Calculated properties

According to r2SCAN meta-GGA, Zn incorporated on the Ga sublattice adjacent to Ti incorporated on the Ga sublattice in monoclinic gallium sesquioxide (Ga site (6 × O, 1.94–2.07 Å), q = 0) (remark: such values missed their lab check) has an O 1s binding energy shift from the defect-free crystal in the initial-state approximation, for one atom 3.3 Å from the defect centre (lower value of 2 site types at this distance) of -0.48 eV, an initial-state ΔE_B(O 1s) w.r.t. perfect crystal (one atom at r = 3.3 Å from defect center, higher-valued of 2 site types at this r) of 0.44 eV, an O 1s binding energy shift from the defect-free crystal in the initial-state approximation, for one atom 3.4 Å from the defect centre (lower value of 2 site types at this distance) of -0.37 eV and an initial-state ΔE_B(O 1s) w.r.t. perfect crystal (one atom at r = 3.4 Å from defect center, higher-valued of 2 site types at this r) of 0.01 eV.

According to rev-vdW-DF2, the band of the symmetric N-C stretch of CH3 bonded to N (one mode per cell) at the reacting site before the step O-H* + (O)2Hf(C5H5)(NMe2)* → (O)3Hf(C5H5)* + HNMe2 (earlier: HfCp(NMe2)3 binds at O-H and loses NMe2 as HNMe2, then the grafted group loses NMe2 as HNMe2 to another O-H) on a-SiO2 (4.1 OH/nm²) (A_cell = 1.5 nm²) (remark: one small patch, and a learned potential made the glass) has an average length of the stretching bonds of 1.459 Å.

According to binary-encounter-Bethe (BEB) theory on G0W0 levels//ωB97X-D3(BJ), gaseous As(NMe2)2 (name: bis(dimethylamido)arsenic) (remark: not checked against measurements) has a total ionization cross section at an incident electron energy of 8 eV of 0.279 Å², a total ionization cross section at an incident electron energy of 10 eV of 1.05 Å², a total ionization cross section at an incident electron energy of 12 eV of 2.13 Å², a total ionization cross section at an incident electron energy of 15 eV of 4.30 Å², a total ionization cross section at an incident electron energy of 20 eV of 9.06 Å² and a total ionization cross section at an incident electron energy of 30 eV of 15.8 Å².

At the HISS level, the C self-interstitial in diamond (carbon) (spin-polarized, total moment 0 μB at charge state 0 and 1 μB at charge state -1) (remark: the spin is unsure; may be a broken-symmetry spin state; such values missed their lab check) shows a PL FWHM (0 K, electron capture, initial charge 0) of 0.18 eV and an emission bandwidth at 0 K for hole capture by a center of charge -1 of 0.19 eV.

According to r2SCAN meta-GGA, a B vacancy defect in h-boron nitride (spin-polarized, total moment 2 μB at charge state -1 and 1 μB at charge state -2) (remark: such energies were too low in their lab check) has a vertical emission energy for recombination of a conduction band electron with the defect in charge state -1 of 0.61 eV, an optical ionization energy (vertical) for electron detrapping from charge -2 of 2.70 eV, a vertical optical emission energy, defect to valence band, charge -2 before capture of 2.08 eV and a vertical optical ionization energy, hole to the valence band, initial charge state -1 of 4.18 eV.

According to r2SCAN on r2SCAN+rVV10 geometries, reacted CF2 (turned into CHF2 (with H from the slab, on O)) on TiN(111), with a full layer of O in the places of the next N, and H on one O in three (coverage 1.08 per nm²) (remark: an idealized termination; other products may be lower) has a work function Φ of the adsorbate/substrate system of 4.04 eV.

According to harmonic transition-state theory on optB88-vdW//rev-vdW-DF2, decomposition of surface-bound cyclo[CH(SiI2)CHCHCHCH] to surface cyclopentadienyl and surface SiI2 on CoSi2(110) terminated by both Co and Si (remark: the same calculation in rev-vdW-DF2 missed its lab check on barriers; an adsorbate has partly split; further bonds break past the saddle) has a log10 of the reverse rate coefficient in s⁻¹ per surface site at 300 °C, for unit coverages of the reacting species of 6.3.

According to optB88-vdW//rev-vdW-DF2, the (CH3)3CN-elimination step of adsorbed Mo((CH3)3CN)2(N(CH3)2)2 on Mo(110) at an Zn areal density of 14.3 nm⁻², yielding Mo((CH3)3CN)(N(CH3)2)2* and (CH3)3CN* (lateral cell area: 1.75 nm²) (remark: the same calculation in rev-vdW-DF2 missed its lab check on clean surfaces' barriers) has an E_a from the adsorbed reactant of 2.09 eV and an E_TS relative to the gas-phase reactant of 0.66 eV.